Within r²SCAN, ScMnFe4 [#216] is found to have an energy of formation of -0.03 eV per atom.